Formula & System & Method & Remark & Result \\
\hline
amorphous InGaZnO_x (In/Ga/Zn molar ratio 5/1/6) & O atom (bonded to 3 In and 1 Zn; 2.70 Å from the defect) at an O vacancy holding one H (charge -1; as H on metal; the missing O was bonded to 2 In and 2 Zn; nearest metals In at 1.6 Å, In at 1.9 Å, In at 2.5 Å, Zn at 2.5 Å and Zn at 2.8 Å) & r²SCAN & such values missed their lab check; a learned potential made the glass; it may ionize in a larger cell; metals trap two of the electrons, and in HSE06 such forms are almost never as stable as charge +1; includes a lasting rearrangement of the glass & quadrupole coupling C_Q of ¹⁷O 3.26 MHz; field-gradient asymmetry η 0.14 \\
low-density a-InGaZnO$_4$ (ρ = 5.24 g/cm³) & O atom (bonded to 2 In and 1 Ga at 1.85 to 2.13 Å) (the higher in coupling of 2 such), undefected host, quenched structure no. 8 & HSE06 on r²SCAN geometries & such values missed their lab check; a learned potential made the glass & quadrupole coupling C_Q of ¹⁷O 5.20 MHz \\
a-In-Zn-O (cation ratio In:Zn = 5:1) & O atom (bonded to 4 In; 3.22 Å from the defect) at an O vacancy (charge +2; the missing O was bonded to 3 In; nearest metals In at 2.0 Å, In at 2.3 Å, In at 2.7 Å, In at 3.2 Å and In at 3.3 Å) & LAK on r²SCAN geometries & such values missed their lab check; a learned potential made the glass & quadrupole coupling C_Q of ¹⁷O -2.91 MHz \\
amorphous InGaZnO_x (In/Ga/Zn molar ratio 1/3/6) & O atom (bonded to 1 Ga and 2 Zn at 1.80 to 1.89 Å), undefected host, quenched structure no. 2 & LAK on r²SCAN geometries & such values missed their lab check; a learned potential made the glass & quadrupole coupling C_Q of ¹⁷O 2.79 MHz \\
amorphous InGaZnO_x (In/Ga/Zn molar ratio 4/2/3) & O atom (bonded to 3 In and 1 Ga; 3.94 Å from the defect) at an O vacancy holding two H (charge 0; as two H on metals; the missing O was bonded to 4 In; nearest metals In at 2.1 Å, In at 2.2 Å, In at 2.6 Å, In at 2.6 Å and In at 3.3 Å) & HSE06 on r²SCAN geometries & such values missed their lab check; a learned potential made the glass & quadrupole coupling C_Q of ¹⁷O 1.44 MHz \\
amorphous form of In$_2$O$_3$ & O atom (bonded to 3 In; 2.80 Å from the defect) at interstitial H (charge +1; as a hydroxyl; nearest metals In at 2.6 Å, In at 2.8 Å, In at 2.9 Å, In at 3.2 Å and In at 3.3 Å) & r²SCAN & such values missed their lab check; a learned potential made the glass & quadrupole coupling C_Q of ¹⁷O 5.49 MHz; field-gradient asymmetry η 0.42 \\
amorphous In-Ga-Zn oxide (In:Ga:Zn = 2:1:1) & O atom (bonded to 2 In and 2 Zn; 2.78 Å from the defect) at an O vacancy (charge +2; the missing O was bonded to 3 In; nearest metals In at 2.2 Å, In at 2.5 Å, Ga at 2.7 Å, Zn at 2.7 Å and Zn at 2.8 Å) & LAK on r²SCAN geometries & such values missed their lab check; a learned potential made the glass; includes a lasting rearrangement of the glass & quadrupole coupling C_Q of ¹⁷O -2.79 MHz \\
amorphous InGaZnO_x (In/Ga/Zn molar ratio 2/2/1) & O atom (bonded to 2 In and 2 Zn at 1.97 to 2.27 Å), undefected host, quenched structure no. 1 & r²SCAN & such values missed their lab check; a learned potential made the glass & quadrupole coupling C_Q of ¹⁷O -1.50 MHz; field-gradient asymmetry η 0.81 \\
a-In-Ga-O (cation ratio In:Ga = 1:5) & O atom (bonded to 1 In and 3 Ga; 3.67 Å from the defect) at interstitial H (charge +1; as a hydroxyl; nearest metals Ga at 2.4 Å, Ga at 2.6 Å, In at 2.7 Å, Ga at 2.9 Å and Ga at 3.6 Å) & r²SCAN & such values missed their lab check; a learned potential made the glass; the sign means little, as η is near 1 & quadrupole coupling C_Q of ¹⁷O -1.64 MHz; field-gradient asymmetry η 0.98 \\
amorphous In-Ga oxide (In:Ga = 1:1) & O atom (neighbours Ga at 1.79 Å (which has 4 O), Ga at 1.89 Å (3 O), Ga at 2.00 Å (5 O); 2.77 Å from the defect) at an O vacancy holding one H (charge +1; as H on metal; the missing O was bonded to 2 In and 2 Ga; nearest metals In at 2.2 Å, Ga at 2.4 Å, Ga at 2.4 Å, In at 2.8 Å and Ga at 3.4 Å) & LAK on r²SCAN geometries & such values missed their lab check; a learned potential made the glass & quadrupole coupling C_Q of ¹⁷O 5.70 MHz; field-gradient asymmetry η 0.63 \\
amorphous InGaZnO_x (In/Ga/Zn molar ratio 1/3/2) & O atom (bonded to 2 Ga and 1 Zn at 1.82 to 1.98 Å), undefected host, quenched structure no. 4 & HSE06 on r²SCAN geometries & such values missed their lab check; a learned potential made the glass & quadrupole coupling C_Q of ¹⁷O 4.86 MHz \\
amorphous InGaZnO_x (In/Ga/Zn molar ratio 1/1/4) & O atom (bonded to 2 In and 2 Zn; to 1 In, 1 Ga and 2 Zn without the defect; 3.32 Å from the defect) at interstitial H (charge -1; as a hydroxyl; nearest metals Ga at 2.5 Å, In at 2.5 Å, In at 2.6 Å, In at 2.7 Å and Zn at 2.8 Å) & HSE06 on r²SCAN geometries & such values missed their lab check; a learned potential made the glass; it may ionize in a larger cell; metals trap two of the electrons, and in HSE06 such forms are almost never as stable as charge +1; includes a lasting rearrangement of the glass & quadrupole coupling C_Q of ¹⁷O 1.99 MHz \\
amorphous In-Ga-Zn oxide (In:Ga:Zn = 3:1:2) & O atom (bonded to 3 In and 1 Zn; 3.12 Å from the defect) at interstitial H (charge -1; as a hydroxyl; nearest metals Zn at 2.3 Å, Ga at 2.4 Å, Zn at 2.7 Å, In at 2.8 Å and Ga at 2.8 Å) & HSE06 on r²SCAN geometries & such values missed their lab check; a learned potential made the glass; it may ionize in a larger cell; metals trap two of the electrons, and in HSE06 such forms are almost never as stable as charge +1; includes a lasting rearrangement of the glass & quadrupole coupling C_Q of ¹⁷O 2.16 MHz \\
a-In-Zn-O (cation ratio In:Zn = 1:3) & O atom (bonded to 2 In and 2 Zn; 2.71 Å from the defect) at an O vacancy holding one H (charge -1; as H on metal; the missing O was bonded to 1 In and 3 Zn; nearest metals Zn at 1.5 Å, Zn at 2.0 Å, Zn at 2.1 Å, In at 2.1 Å and In at 3.5 Å) & HSE06 on r²SCAN geometries & such values missed their lab check; a learned potential made the glass; it may ionize in a larger cell; metals trap two of the electrons, and in HSE06 such forms are almost never as stable as charge +1 & quadrupole coupling C_Q of ¹⁷O -1.73 MHz \\
amorphous InGaZnO_x (In/Ga/Zn molar ratio 10/1/1) & O atom (bonded to 3 In and 1 Ga; to 3 In without the defect; 2.63 Å from the defect) at interstitial H (charge -1; as H on metal; nearest metals In at 1.8 Å, In at 2.1 Å, In at 2.8 Å, In at 2.8 Å and In at 2.8 Å) & r²SCAN & such values missed their lab check; a learned potential made the glass; usually not the lowest form at this charge & quadrupole coupling C_Q of ¹⁷O -1.88 MHz; field-gradient asymmetry η 0.66 \\
amorphous InGaZnO_x (In/Ga/Zn molar ratio 4/1/1) & O atom (bonded to 2 In and 2 Ga; 2.86 Å from the defect) at an O vacancy holding one H (charge -1; as H on metal; the missing O was bonded to 3 In and 1 Ga; nearest metals In at 1.6 Å, In at 1.7 Å, In at 2.5 Å, In at 3.3 Å and In at 3.4 Å) & HSE06 on r²SCAN geometries & such values missed their lab check; a learned potential made the glass; it may ionize in a larger cell; metals trap two of the electrons, and in HSE06 such forms are almost never as stable as charge +1 & quadrupole coupling C_Q of ¹⁷O 3.97 MHz \\